{"compound": "p(2×2)-reconstructed clean Si(100) with buckled dimers", "system": "recoil ejection of Si from the surface, kick 25° from the outward normal at a random open azimuth to the Si atom, which has 3 Si-Si bonds to the surface and is outermost, 1.18 nm² cell at 0 K, one trajectory after a recoil of 9.555 eV", "method": "r²SCAN molecular dynamics", "maximum restoring force on the Si atom [eV/Å]": 3.30, "silicon height increase Δh at peak force [Å]": 1.21, "ejection angle from the surface normal as the Si clears the surface [deg]": 66, "kinetic energy of Si parallel to the surface at the moment of escape [eV]": 1.70, "kinetic energy of the substrate when Si clears the surface [eV]": 0.51, "maximum atomic displacement in the slab as the Si atom clears the surface [Å]": 1.17}